Calculations on HgZnS2 [Pmn21] with r²SCAN (remark: signs depend on the cell's orientation) yield a piezoelectric polarisation per unit strain, e$_{15}$ of 0.29 C/m², a piezoelectric polarisation per unit strain, e$_{24}$ of 0.26 C/m², a piezoelectric polarisation per unit strain, e$_{31}$ of 0.30 C/m², a piezoelectric polarisation per unit strain, e$_{32}$ of 0.24 C/m² and a piezoelectric polarisation per unit strain, e$_{33}$ of -0.47 C/m². Calculations on Co1 O24 P6 Sn2 Ti3 [P1] with r2SCAN+U and HSE06 (remark: signs depend on the cell's orientation) yield a piezoelectric polarisation per unit strain, e$_{11}$ of 0.00 C/m², a piezoelectric polarisation per unit strain, e$_{12}$ of 0.03 C/m², a piezoelectric polarisation per unit strain, e$_{13}$ of 0.01 C/m², a piezoelectric polarisation per unit strain, e$_{14}$ of -0.01 C/m², a piezoelectric polarisation per unit strain, e$_{15}$ of -0.26 C/m² and a piezoelectric polarisation per unit strain, e$_{16}$ of 0.04 C/m². With r²SCAN, we obtain for I1 K1 Ni1 O6 [P312] (remark: signs depend on the cell's orientation) a piezoelectric polarisation per unit strain, e$_{14}$ of -0.04 C/m² and a piezoelectric polarisation per unit strain, e$_{22}$ of -0.25 C/m². With r2SCAN and HSE06, we obtain for the calcium copper platinum oxide Ca$_{7}$CuPt$_{2}$O$_{12}$ [C2] (remark: signs depend on the cell's orientation) a piezoelectric polarisation per unit strain, e$_{14}$ of -0.09 C/m², a piezoelectric polarisation per unit strain, e$_{16}$ of -0.22 C/m², a piezoelectric polarisation per unit strain, e$_{21}$ of -0.21 C/m², a piezoelectric polarisation per unit strain, e$_{22}$ of -0.45 C/m², a piezoelectric polarisation per unit strain, e$_{23}$ of -0.22 C/m² and a piezoelectric polarisation per unit strain, e$_{25}$ of -0.12 C/m². Calculations on Nb1 O5 P1 [Pna2$_{1}$] with r²SCAN (remark: signs depend on the cell's orientation) yield a piezoelectric polarisation per unit strain, e$_{15}$ of 0.00 C/m², a piezoelectric polarisation per unit strain, e$_{24}$ of -0.05 C/m², a piezoelectric polarisation per unit strain, e$_{31}$ of 0.29 C/m², a piezoelectric polarisation per unit strain, e$_{32}$ of 0.41 C/m² and a piezoelectric polarisation per unit strain, e$_{33}$ of -0.16 C/m². Calculations on Cu1 Fe1 O6 Te1 [P4$_{2}$nm] with r2SCAN+U and HSE06 (remark: signs depend on the cell's orientation) yield a piezoelectric polarisation per unit strain, e$_{15}$ of -0.22 C/m², a piezoelectric polarisation per unit strain, e$_{31}$ of 0.01 C/m² and a piezoelectric polarisation per unit strain, e$_{33}$ of 0.13 C/m². Calculations on Mg2HgS3 [Fdd2] with r²SCAN (remark: signs depend on the cell's orientation) yield a piezoelectric polarisation per unit strain, e$_{15}$ of 0.35 C/m², a piezoelectric polarisation per unit strain, e$_{24}$ of -0.37 C/m², a piezoelectric polarisation per unit strain, e$_{31}$ of 0.36 C/m², a piezoelectric polarisation per unit strain, e$_{32}$ of -0.35 C/m² and a piezoelectric polarisation per unit strain, e$_{33}$ of 0.00 C/m². With r²SCAN, we obtain for the lanthanum zinc titanium oxide La$_{2}$ZnTi$_{2}$O$_{8}$ [P$\bar{4}$m2] (remark: signs depend on the cell's orientation) a piezoelectric polarisation per unit strain, e$_{15}$ of 0.20 C/m² and a piezoelectric polarisation per unit strain, e$_{31}$ of 0.13 C/m². With r²SCAN, we obtain for Ag2 Ge1 S4 Sr1 [I222] (remark: signs depend on the cell's orientation) a piezoelectric polarisation per unit strain, e$_{14}$ of -0.17 C/m², a piezoelectric polarisation per unit strain, e$_{25}$ of -0.02 C/m² and a piezoelectric polarisation per unit strain, e$_{36}$ of -0.10 C/m². Calculations on orthorhombic Ga2Se3 [Imm2] with r2SCAN+rVV10 and r2SCAN (remark: signs depend on the cell's orientation) yield a piezoelectric polarisation per unit strain, e$_{15}$ of 0.21 C/m², a piezoelectric polarisation per unit strain, e$_{24}$ of 0.22 C/m², a piezoelectric polarisation per unit strain, e$_{31}$ of 0.12 C/m², a piezoelectric polarisation per unit strain, e$_{32}$ of 0.10 C/m² and a piezoelectric polarisation per unit strain, e$_{33}$ of 0.03 C/m². With r²SCAN, we obtain for the magnesium sulfide MgS [P6$_{3}$mc] (remark: signs depend on the cell's orientation) a piezoelectric polarisation per unit strain, e$_{15}$ of -0.18 C/m², a piezoelectric polarisation per unit strain, e$_{31}$ of -0.20 C/m² and a piezoelectric polarisation per unit strain, e$_{33}$ of 0.43 C/m². With r²SCAN, we obtain for the zinc indium oxide Zn$_{3}$In$_{2}$O$_{6}$ [R3m] (remark: signs depend on the cell's orientation) a piezoelectric polarisation per unit strain, e$_{15}$ of -0.04 C/m², a piezoelectric polarisation per unit strain, e$_{22}$ of -0.06 C/m², a piezoelectric polarisation per unit strain, e$_{31}$ of 0.17 C/m² and a piezoelectric polarisation per unit strain, e$_{33}$ of 0.74 C/m². Calculations on MgBeSn2P4 [I-4] with r²SCAN (remark: signs depend on the cell's orientation) yield a piezoelectric polarisation per unit strain, e$_{14}$ of 0.04 C/m², a piezoelectric polarisation per unit strain, e$_{15}$ of -0.02 C/m², a piezoelectric polarisation per unit strain, e$_{31}$ of -0.03 C/m² and a piezoelectric polarisation per unit strain, e$_{36}$ of 0.01 C/m². With r²SCAN, we obtain for Ag2 S2 Se2 Si1 Sr1 [C2] (remark: signs depend on the cell's orientation) a piezoelectric polarisation per unit strain, e$_{34}$ of -0.28 C/m² and a piezoelectric polarisation per unit strain, e$_{36}$ of 0.28 C/m². With r2SCAN+rVV10 and r2SCAN, we obtain for the silver cadmium indium sulfide AgCdInS$_{3}$ [Cm] (remark: signs depend on the cell's orientation) a piezoelectric polarisation per unit strain, e$_{31}$ of -0.09 C/m², a piezoelectric polarisation per unit strain, e$_{32}$ of 0.26 C/m², a piezoelectric polarisation per unit strain, e$_{33}$ of -0.19 C/m² and a piezoelectric polarisation per unit strain, e$_{35}$ of -0.22 C/m². With r2SCAN+U and HSE06, we obtain for the barium molybdenum oxide Ba$_{3}$Mo$_{2}$O$_{8}$ [C2] (remark: signs depend on the cell's orientation) a piezoelectric polarisation per unit strain, e$_{34}$ of -0.35 C/m² and a piezoelectric polarisation per unit strain, e$_{36}$ of -0.19 C/m². With r²SCAN, we obtain for orthorhombic ZnSiN$_{2}$ (remark: signs depend on the cell's orientation) a piezoelectric polarisation per unit strain, e$_{15}$ of -0.29 C/m², a piezoelectric polarisation per unit strain, e$_{24}$ of -0.29 C/m², a piezoelectric polarisation per unit strain, e$_{31}$ of -0.45 C/m², a piezoelectric polarisation per unit strain, e$_{32}$ of -0.42 C/m² and a piezoelectric polarisation per unit strain, e$_{33}$ of 0.73 C/m². With r²SCAN, we obtain for O4 P1 Rb1 Zn1 [P2$_{1}$] (remark: signs depend on the cell's orientation) a piezoelectric polarisation per unit strain, e$_{34}$ of -0.08 C/m² and a piezoelectric polarisation per unit strain, e$_{36}$ of 0.00 C/m². With r²SCAN, we obtain for O7 S2 Sr2 [Cm] (remark: signs depend on the cell's orientation) a piezoelectric polarisation per unit strain, e$_{31}$ of -0.06 C/m², a piezoelectric polarisation per unit strain, e$_{32}$ of -0.22 C/m², a piezoelectric polarisation per unit strain, e$_{33}$ of -0.19 C/m² and a piezoelectric polarisation per unit strain, e$_{35}$ of 0.09 C/m². With r²SCAN, we obtain for the strontium tantalum nitride Sr$_{2}$TaN$_{3}$ [Cmc2$_{1}$] (remark: signs depend on the cell's orientation) a piezoelectric polarisation per unit strain, e$_{15}$ of 0.20 C/m², a piezoelectric polarisation per unit strain, e$_{24}$ of 0.12 C/m², a piezoelectric polarisation per unit strain, e$_{31}$ of 0.44 C/m², a piezoelectric polarisation per unit strain, e$_{32}$ of 0.50 C/m² and a piezoelectric polarisation per unit strain, e$_{33}$ of -1.06 C/m². With r2SCAN+U and HSE06, we obtain for the calcium manganese vanadium oxide Ca$_{2}$MnVO$_{7}$ [Cm] (remark: signs depend on the cell's orientation) a piezoelectric polarisation per unit strain, e$_{11}$ of 0.72 C/m², a piezoelectric polarisation per unit strain, e$_{12}$ of -0.07 C/m², a piezoelectric polarisation per unit strain, e$_{13}$ of -0.02 C/m², a piezoelectric polarisation per unit strain, e$_{15}$ of -0.27 C/m², a piezoelectric polarisation per unit strain, e$_{24}$ of 0.04 C/m² and a piezoelectric polarisation per unit strain, e$_{26}$ of -0.04 C/m². Calculations on Ba1 Mo2 O9 Te1 [P2$_{1}$] with r²SCAN (remark: signs depend on the cell's orientation) yield a piezoelectric polarisation per unit strain, e$_{14}$ of 0.49 C/m², a piezoelectric polarisation per unit strain, e$_{16}$ of 0.94 C/m², a piezoelectric polarisation per unit strain, e$_{21}$ of 0.29 C/m², a piezoelectric polarisation per unit strain, e$_{22}$ of 1.13 C/m², a piezoelectric polarisation per unit strain, e$_{23}$ of 0.38 C/m² and a piezoelectric polarisation per unit strain, e$_{25}$ of 0.07 C/m². With r²SCAN, we obtain for the zinc zirconium niobium oxide ZnZrNb$_{2}$O$_{8}$ [P2] (remark: signs depend on the cell's orientation) a piezoelectric polarisation per unit strain, e$_{14}$ of -0.36 C/m², a piezoelectric polarisation per unit strain, e$_{16}$ of -1.03 C/m², a piezoelectric polarisation per unit strain, e$_{21}$ of -0.48 C/m², a piezoelectric polarisation per unit strain, e$_{22}$ of -0.72 C/m², a piezoelectric polarisation per unit strain, e$_{23}$ of -0.45 C/m² and a piezoelectric polarisation per unit strain, e$_{25}$ of -0.86 C/m². With r2SCAN+rVV10 and r2SCAN, we obtain for ZnInGaTe3S [P1] (remark: signs depend on the cell's orientation) a piezoelectric polarisation per unit strain, e$_{11}$ of -0.03 C/m², a piezoelectric polarisation per unit strain, e$_{12}$ of 0.01 C/m², a piezoelectric polarisation per unit strain, e$_{13}$ of -0.01 C/m², a piezoelectric polarisation per unit strain, e$_{14}$ of 0.08 C/m², a piezoelectric polarisation per unit strain, e$_{15}$ of -0.02 C/m² and a piezoelectric polarisation per unit strain, e$_{16}$ of 0.02 C/m². With r2SCAN+rVV10 and r2SCAN, we obtain for 3R-WSe$_{2}$ (remark: signs depend on the cell's orientation) a piezoelectric polarisation per unit strain, e$_{15}$ of 0.03 C/m², a piezoelectric polarisation per unit strain, e$_{22}$ of -0.35 C/m², a piezoelectric polarisation per unit strain, e$_{31}$ of 0.00 C/m² and a piezoelectric polarisation per unit strain, e$_{33}$ of 0.08 C/m². Calculations on the lead bismuth niobium oxide PbBi$_{2}$Nb$_{2}$O$_{9}$ [Cmc2$_{1}$] with r²SCAN (remark: signs depend on the cell's orientation) yield a piezoelectric polarisation per unit strain, e$_{15}$ of 2.63 C/m², a piezoelectric polarisation per unit strain, e$_{24}$ of 6.18 C/m², a piezoelectric polarisation per unit strain, e$_{31}$ of 1.35 C/m², a piezoelectric polarisation per unit strain, e$_{32}$ of 3.28 C/m² and a piezoelectric polarisation per unit strain, e$_{33}$ of 5.32 C/m². Calculations on ordered HfSe$_{1.5}$S$_{1.5}$ [Pm] with r2SCAN+rVV10 and r2SCAN (remark: signs depend on the cell's orientation) yield a piezoelectric polarisation per unit strain, e$_{11}$ of 0.23 C/m², a piezoelectric polarisation per unit strain, e$_{12}$ of 0.03 C/m², a piezoelectric polarisation per unit strain, e$_{13}$ of 0.00 C/m², a piezoelectric polarisation per unit strain, e$_{15}$ of 0.01 C/m², a piezoelectric polarisation per unit strain, e$_{24}$ of 0.05 C/m² and a piezoelectric polarisation per unit strain, e$_{26}$ of 0.01 C/m². Calculations on the barium copper tin selenide BaCu$_{2}$SnSe$_{4}$ [Ama2] with r2SCAN+rVV10 and r2SCAN (remark: signs depend on the cell's orientation) yield a piezoelectric polarisation per unit strain, e$_{15}$ of -0.05 C/m², a piezoelectric polarisation per unit strain, e$_{24}$ of -0.04 C/m², a piezoelectric polarisation per unit strain, e$_{31}$ of 0.07 C/m², a piezoelectric polarisation per unit strain, e$_{32}$ of -0.34 C/m² and a piezoelectric polarisation per unit strain, e$_{33}$ of -0.02 C/m². Calculations on ordered Mg$_{0.25}$Hg$_{0.25}$Cd$_{0.5}$S [I$\bar{4}$2m] with r2SCAN+rVV10 and r2SCAN (remark: signs depend on the cell's orientation) yield a piezoelectric polarisation per unit strain, e$_{14}$ of 0.40 C/m² and a piezoelectric polarisation per unit strain, e$_{36}$ of 0.41 C/m². Calculations on the magnesium cobalt oxide Mg$_{3}$Co$_{2}$O$_{7}$ [Cmc2$_{1}$] with r2SCAN+U and HSE06 (remark: signs depend on the cell's orientation) yield a piezoelectric polarisation per unit strain, e$_{15}$ of 0.16 C/m², a piezoelectric polarisation per unit strain, e$_{24}$ of 0.09 C/m², a piezoelectric polarisation per unit strain, e$_{31}$ of -0.30 C/m², a piezoelectric polarisation per unit strain, e$_{32}$ of -0.11 C/m² and a piezoelectric polarisation per unit strain, e$_{33}$ of 0.58 C/m². With r²SCAN, we obtain for As2 Cu1 O7 Sc1 [C2] (remark: signs depend on the cell's orientation) a piezoelectric polarisation per unit strain, e$_{14}$ of -1.08 C/m², a piezoelectric polarisation per unit strain, e$_{16}$ of -0.37 C/m², a piezoelectric polarisation per unit strain, e$_{21}$ of 0.14 C/m², a piezoelectric polarisation per unit strain, e$_{22}$ of 0.14 C/m², a piezoelectric polarisation per unit strain, e$_{23}$ of 0.32 C/m² and a piezoelectric polarisation per unit strain, e$_{25}$ of 0.29 C/m². Calculations on Cu1 Ga1 S1 Te1 [Cc] with r²SCAN (remark: signs depend on the cell's orientation) yield a piezoelectric polarisation per unit strain, e$_{31}$ of 0.08 C/m², a piezoelectric polarisation per unit strain, e$_{32}$ of -0.07 C/m², a piezoelectric polarisation per unit strain, e$_{33}$ of 0.00 C/m² and a piezoelectric polarisation per unit strain, e$_{35}$ of 0.00 C/m².